Simulation summary

Within r²SCAN, interfacial Au at coincident Mo(001)/TiN(001) (preferred site, area per solute 0.79 nm², surface cell ratio 8:9, relative rotation 45°, residual TiN strain -0.7% / -0.7%) (remark: an idealized interface, with no sites tried inside the TiN) is found to have a shortest Au-Ti distance from the solute of 2.61 Å, a shortest Au-Mo distance from the solute of 2.73 Å, a shortest Au-N distance from the solute of 3.34 Å, a Bader charge of the Au solute of -1.28 e and a Voronoi volume of the Au solute of 16.4 Å³.
The recoil ejection of AlF from the surface of fluorinated α-Al2O3(0001), with 15.3 bridging F per nm², then modified (O replaced by 2 F: 0.7 per nm²) (outward-normal kick to the whole AlF group incl. shared ligands, 2 Al-O, 3 Al-F and 1 F-Al bonds to the surface, Al 3.50 Å below the highest atom, 1.37 nm² cell, 0 K) was studied in r2SCAN+rVV10 on r2SCAN geometries (remark: not checked against measurements), where its frozen-atom removal energy (to take neutral AlF far away with every atom frozen) equals 14.93 eV.
Within TASK, Ga on Si's site near the interface of Si3N4 on the polar faces of Al0.25Ga0.75N (5.0 Å into the amorphous Si3N4 from interface 2, the N face, (000-1), of Al0.25Ga0.75N against Si3N4, at a site bonded to 4 N) (remark: one site in one model; shallow levels aren't counted) is found to have a stable charge with the Fermi level at the VBM of Al0.25Ga0.75N of 0.00 e and a stable charge with the Fermi level at the CBM of Al0.25Ga0.75N of -1 e.
Fe on Ga's site next to interstitial F in wurtzite GaN (P63mc) (net spin 3 μB at charge +1 and 4 μB at charge 0, in a metastable form at charge +1) was studied in HSE06 (remark: the same atoms are lower as another defect; the pair isn't bound at some charges; one charge would lose its carrier to a band; from an extrapolated curve; such values missed their lab check), where its relaxation energy (charge +1, from the geometry of charge 0) equals 0.27 eV and its Huang Rhys factor (charge +1, from the geometry of charge 0) equals 5.5.
Within r²SCAN, Cu substituting for Ga in zinc-blende gallium phosphide (net spin moment: 2 μB for charge 0, 1 μB for charge -1) (remark: such values missed their lab check) is found to have a relaxation energy (charge 0, from the geometry of charge -1) of 0.07 eV, a Huang Rhys factor (charge 0, from the geometry of charge -1) of 3.6, an effective phonon energy (charge 0, along the 0/-1 configuration coordinate) of 16 meV, a relaxation energy (charge -1, from the geometry of charge 0) of 0.08 eV, a Huang Rhys factor (charge -1, from the geometry of charge 0) of 3.9 and an effective phonon energy (charge -1, along the 0/-1 configuration coordinate) of 17 meV.
gaseous IrOCl2 (name: dichlorooxoiridium) was studied in G0W0@ωB97X-D3(BJ)//ωB97X-D3(BJ) (remark: not checked against measurements), where its binding energy of occupied level 1 (counted from the highest, with levels of like energy grouped) equals 9.9 eV, its binding energy of occupied level 2 (counted from the highest, with levels of like energy grouped) equals 9.9 eV, its binding energy of occupied level 3 (counted from the highest, with levels of like energy grouped) equals 10.2 eV, its binding energy of occupied level 4 (counted from the highest, with levels of like energy grouped) equals 10.3 eV, its binding energy of occupied level 5 (counted from the highest, with levels of like energy grouped) equals 10.6 eV and its binding energy of occupied level 6 (counted from the highest, with levels of like energy grouped) equals 12.4 eV.
the transition state in the aqueous oxidation of the Si-Si bond of SiH(SiH3)2-SiH3 (a cluster model of silicon) by H2O2 with H3O⁺ (3 further explicit waters, etchant at 1 mol/L, its parts already together, one-step oxidation; at this point: 2 Si-O bonds form, Si-Si breaks, O-O breaks and 3 H transfers) was studied in ωB97M-V/SMD//B3LYP-D4, where its Si-Si Wiberg bond order (bond to the leaving group) equals 0.83, its intrinsic atomic orbital charge on the central Si equals -0.01 e, its intrinsic atomic orbital charge on the leaving Si equals 0.57 e and its Si-O Wiberg bond order (forming bond) equals 0.11.
polar orthorhombic ZrO2 (space group Pca2_1) with 6.25% of the cations replaced by La and 6.25% by Nb ((001) epitaxial film, biaxial strain of 0%, alloy modelled by one Zr28La2Nb2O64 SQS, spatially uniform switching by oxygen transit through the metal planes, via Pbcm) was studied in LDA (remark: not checked against measurements), where its switching barrier equals 121.6 meV per formula unit, its energy of the reversed state relative to the start, with the dopants left in place equals 0.6 meV per formula unit and its spontaneous polarization (half the charge switched along c) equals 67.6 μC/cm².
Bi on Si's site next to Pt on Si's site in diamond cubic Si (Fd-3m) (net spin 1 μB at charge 0 and 0 μB at charge -1, in a metastable form at charge -1) was studied in HSE06 (remark: the spin is unsure; such values missed their lab check), where its relaxation energy (charge 0, from the geometry of charge -1) equals 0.08 eV, its Huang Rhys factor (charge 0, from the geometry of charge -1) equals 4.4, its effective phonon energy (charge 0, along the 0/-1 configuration coordinate) equals 17 meV, its relaxation energy (charge -1, from the geometry of charge 0) equals 0.08 eV, its Huang Rhys factor (charge -1, from the geometry of charge 0) equals 4.4 and its effective phonon energy (charge -1, along the 0/-1 configuration coordinate) equals 17 meV.
Within r2SCAN on HSE06 geometries, Al on Si's site next to N on O's site in HfSiO4 (I41/amd) (charge +1, spin 1/2, about C1 symmetry, nucleus: O with 1 Si at 1.60 Å and 2 Hf at 2.13 to 2.33 Å, 2.49 Å from the atom with the most spin) (remark: this charge is never the stable one; in a test radical the isotropic part was over 25% off the all-electron value) is found to have an isotropic ¹⁷O hyperfine coupling a of -12.0 MHz and an axial ¹⁷O hyperfine coupling b (A∥ = a + 2b) of -9.84 MHz.
A Zn atom (bonded to 4 O at 1.89 to 1.99 Å) in amorphous Ga-Zn-O with Ga:Zn = 2:1 (pristine structure from quench run 4) was studied in r2SCAN with semicore states (remark: such values missed their lab check; a learned potential made the glass), where its quadrupole coupling C_Q of ⁶⁷Zn equals 19.4 MHz.
Within rev-vdW-DF2, the band of the antisymmetric deformation of CH3 bonded to two Mo and Pt (mixed with the antisymmetric deformation of CH3 bonded to Pt; the higher in wavenumber of 2 such; one mode per cell) at the reacting site after the step Pt(MeCp)Me3 → Pt(MeCp)Me2* + Me* on uncovered (110) face of molybdenum (A_cell = 1.1 nm²) (remark: not checked against measurements; other bonds also changed, which the equation doesn't show; the product may have lower forms) is found to have an infrared intensity (per cell, field normal to the surface) of 0.0 km/mol.
Within HISS, P substituting for O in wurtzite zinc oxide (P6_3mc) (net spin moment: 1 μB for charge +6, 0 μB for charge +5) (remark: it has rearranged away from the named sites; the same atoms are lower as another defect; an unsure charge correction; such barriers missed their lab check, and real ones can be far lower) is found to have a Marcus capture barrier (electron capture at charge +6) of 0.55 eV, a classical capture barrier from the configuration-coordinate curves (hole capture at charge +5) of 0.08 eV and a Marcus capture barrier (hole capture at charge +5) of 0.06 eV.
Within PBEsol on r2SCAN geometries, Au impurity in tetragonal Ta4N5 (I4/m) (rich limits from the elemental reference phases or the onset of spontaneous vacancy formation, neglecting secondary compound phases) (remark: not checked against measurements; a lower, disordered structure isn't counted; this route is in doubt) is found to have an equilibrium activation energy of diffusion as an interstitial, from its most stable site (Ta-rich) of 7.31 eV and an equilibrium activation energy of diffusion as an interstitial, from its most stable site (N-rich) of 6.22 eV.
Within CCSD(T) with measured sublimation enthalpies and rev-vdW-DF2's formation energy of the solid, the reaction 5 MoO2Br2(g) + 18 SiH3N(CH3)2(g) → Mo5Si3(s) + 18 HN(CH3)2(g) + 5 SiBr2(g) + 10 SiO(g) + 18 H2(g) is found to have a reaction enthalpy at 298 K of 12.42 eV.
Within HSE06, Ge on Al's site next to S on N's site in wurtzite AlN (P63mc) (charge -1, spin 1/2, about Cs symmetry, nucleus: Ge with 2 N at 2.00 Å, 1 S at 2.52 Å and 2 Al at 2.58 Å, part of the defect and with the most spin) (remark: the isotropic part lacks core polarization) is found to have a principal ⁷³Ge hyperfine value (smallest in size) of -47.4 MHz, a principal ⁷³Ge hyperfine value (middle in size) of -50.2 MHz and a principal ⁷³Ge hyperfine value (largest in size) of -134 MHz.
Within HSE06 on r2SCAN geometries, a Ga atom (bonded to 4 O; 2.90 Å from the defect) at an O vacancy with one H 3.7 Å away (charge -1; as H on metal; the missing O was bonded to 2 Ga and 1 Zn; the metals nearest to the vacant site are Zn at 1.4 Å, In at 1.9 Å, Zn at 2.3 Å, Ga at 3.0 Å and Zn at 3.3 Å) in amorphous In-Ga-Zn oxide (In:Ga:Zn = 1:1:2) (remark: such values missed their lab check; a learned potential made the glass; metals trap two of the electrons, and in HSE06 such forms are almost never as stable as charge +1; the sign means little, as η is near 1) is found to have a quadrupole coupling C_Q of ⁷¹Ga of 11.9 MHz.
Within r2SCAN+rVV10, the band of the antisymmetric deformation of CH3 bonded to C (mixed with the scissor of CH2 bonded to C and N; 4 modes per cell) at the reacting site after the step O-SiMe3* + SiH2(NEt2)2 → O-SiH2(NEt2)* + SiMe3(NEt2) (earlier: SiMe3(NMe2) binds at O-H and loses NMe2 as HNMe2) on alpha-cristobalite SiO2 (101) surface carrying 4.9 × 10¹⁴ single silanols/cm² (A_cell = 1.6 nm²) (remark: not checked against measurements; the product may have lower forms) is found to have an infrared intensity (per cell, field normal to the surface) of 5.9 km/mol.
Within PBEsol ΔSCF on r2SCAN geometries, a Cd vacancy adjacent to a Cd vacancy in cubic cadmium telluride (charge -2, atom: Te with 3 Cd at 2.77 to 2.80 Å, 2.6 Å from the defect) (remark: such values missed their lab check, which had only other elements) is found to have a core-level Te 3d binding-energy shift (relative to the perfect crystal) of -0.95 eV.
Within ωB97M-V/SMD//B3LYP-D4, the aqueous cleavage of the Si-O bond of Si(CH3)(OH)2-OSiH3 (a cluster model of a low-k organosilicate) by acetic acid (microsolvated by 3 extra waters, 1 mol/L etchant, associative route) (remark: this method missed its lab check) is found to have an electronic energy of the reactant complex relative to the separated reactants of -47.7 kJ/mol, an electronic energy of the first transition state relative to the separated reactants (Si-O forms and H transfer) of 23.8 kJ/mol, an electronic energy of the intermediate relative to the separated reactants (adduct) of 15.8 kJ/mol, an electronic energy of the second transition state relative to the separated reactants (Si-O breaks) of 22.2 kJ/mol and an electronic energy of the product complex relative to the separated reactants of -15.9 kJ/mol.
adsorbed Al(acac)Cl2 on the aluminum-terminated (100) face of NiAl (acac: acetylacetonate) was studied in r2SCAN+rVV10//rev-vdW-DF2 (remark: the same calculation in rev-vdW-DF2 missed its lab check; an adsorbate has partly split), where its adsorption energy (negative if bound) equals -3.85 eV and its formation energy (against Al(s), CH4(g), H2O(g), HCl(g) and H2(g)) equals -2.28 eV.
Within PBEsol, the band of the skeletal bend at CH bonded to two C and Co (mixed with the antisymmetric Co-C stretch of CH bonded to two C and Co; 2 modes per cell) at the reacting site after the step CoCp(CO)2 → Co(C5H5)(CO)* + CO* on bare Rh(111) (1.0 nm² cell) (remark: such values missed their lab check in r2SCAN+rVV10; the product may have lower forms) is found to have a harmonic wavenumber (intensity-weighted mean) of 571 cm-1.
Within ωB97X-D3(BJ), an intermediate of the gas-phase ligand exchange V(N(CH3)2)4 + AlH3 → VH(N(CH3)2)3 + AlH2(N(CH3)2) (spin doublet, holding both the reactant bond and the product bond) is found to have an entropy at 298 K and 1 bar relative to the separated reactants of -182.9 J/(mol K), a V-Al distance (additional bond between the two reactants) of 2.83 Å, a V-Al Mayer bond order (additional bond between the two reactants) of 0.21, a total Hirshfeld charge on the first reactant's atoms of 0.15 e and a net spin population on the first reactant's atoms of 0.98.
the gas-phase oxidative addition NbHCp2 + H2O → NbH2Cp2(OH) was studied in PW6B95-D3(BJ)//ωB97X-D3(BJ) (remark: the same calculation in ωB97M-V missed its lab check on activation energies), where its activation enthalpy at 298 K (from separated reactants, singlet path) equals 20.9 kJ/mol.
a polar o-phase (Pca21) HfO2 (100) film with 6 layers of metal ions and vacuum on both sides (c-polar, 1×2 surface cell (51 Å²), clean faces, 2 In_Hf + 1 V_O, in the middle of the film) was studied in r2SCAN+rVV10 (remark: not checked against measurements; the doped film is only metastable), where its mean effective coordination number of In equals 5.6, its mean bond length of In equals 2.147 Å, its mean Bader charge of In equals 1.96 e, its shortest distance from In to In equals 3.63 Å, its shortest distance from In to O vacancy equals 2.18 Å and its mean change in the bond vectors far from the dopants equals 0.13 Å.
An O atom (bonded to 2 Ga and 1 Zn; 2.78 Å from the defect) at an O vacancy (charge +2; the missing O was bonded to 2 Ga and 2 Zn; nearest metals Ga at 1.7 Å, Zn at 2.1 Å, Ga at 2.5 Å, Zn at 2.7 Å and Ga at 3.1 Å) in a-InGaZnO4 (low density, 4.75 g/cc) was studied in r²SCAN (remark: such values missed their lab check; a learned potential made the glass; includes a lasting rearrangement of the glass), where its quadrupole coupling C_Q of ¹⁷O equals 5.11 MHz and its field-gradient asymmetry η equals 0.36.
Within r²SCAN, interstitial W in baddeleyite-type hafnium oxide (net spin moment: 1 μB for charge +3, 0 μB for charge +2) (remark: such values missed their lab check) is found to have a relaxation energy (charge +3, from the geometry of charge +2) of 0.83 eV, a Huang Rhys factor (charge +3, from the geometry of charge +2) of 24, an effective phonon energy (charge +3, along the +3/+2 configuration coordinate) of 27 meV, a relaxation energy (charge +2, from the geometry of charge +3) of 0.79 eV, a Huang Rhys factor (charge +2, from the geometry of charge +3) of 23 and an effective phonon energy (charge +2, along the +3/+2 configuration coordinate) of 26 meV.
Within LDA, GaInS3 quintuple layer of α-In2Se3 type (S-In-S-Ga-S from the top) (switched polar state on its own relaxed lattice, vs. the polar state with its 4-fold metal below) (remark: not checked against measurements) is found to have an energy relative to the polar form of 428.92 meV per 5-atom cell.
Hf substituting for Si adjacent to a N vacancy in β-silicon nitride (charge 0, spin 1/2, on the N site with 3 Si at a mean 1.73 Å, about Cs symmetry, nucleus: N with 3 Si at 1.75 to 1.79 Å and 1 Hf at 2.74 Å, 2.74 Å from the atom with the most spin) was studied in DD-PBE0 on HSE06 geometries, where its isotropic ¹⁴N hyperfine coupling a equals 33.7 MHz, its axial ¹⁴N hyperfine coupling b (A∥ = a + 2b) equals 3.06 MHz, its quadrupole coupling eQVzz/h of ¹⁴N equals -1.89 MHz and its net spin on the atom (in its Voronoi cell) equals 0.072 electrons.
SiH3Cl adsorbed on Si-terminated IrSi(011) (axes b < a < c) precovered with 4.4 PF3 per nm² (lateral cell area: 1.57 nm²) was studied in r2SCAN+rVV10//rev-vdW-DF2 (remark: the same calculation in rev-vdW-DF2 missed its lab check on clean surfaces), where its adsorption energy (negative if bound) equals -0.32 eV.
Al substituting for Si adjacent to F substituting for O in orthorhombic disilicon dinitride oxide (Cmc2_1) (energetically preferred configuration in each charge state) was studied in DD-r2SCAN (remark: the pair may not be bound; not checked against measurements), where its transition level above valence band (0/-2) equals 5.87 eV, its pressure coefficient of the transition level's height above the valence band (0/-2) equals 4 meV/GPa and its pressure coefficient of the transition level's depth below the conduction band (0/-2) equals 59 meV/GPa.
An In atom (bonded to 5 O and 1 H; to 6 O without the defect; 2.30 Å from the defect) at interstitial H (charge -1; as H on metal; nearest metals In at 1.8 Å, In at 2.1 Å, In at 2.3 Å, In at 2.8 Å and In at 3.5 Å) in amorphous In-Ga-O with In:Ga = 3:1 was studied in r²SCAN (remark: such values missed their lab check, which had only other elements; a learned potential made the glass; usually not the lowest form at this charge), where its quadrupole coupling C_Q of ¹¹⁵In equals 166 MHz and its field-gradient asymmetry η equals 0.22.